ZnGeAs$_{2}$ (110)/ZnSiAs$_{2}$ (110) heterostructure
functional: r²SCAN+rVV10 with HSE06 band edges
remark: not checked against measurements
valence offset (film less substrate): 0.26 eV
conduction offset (film less substrate): -0.41 eV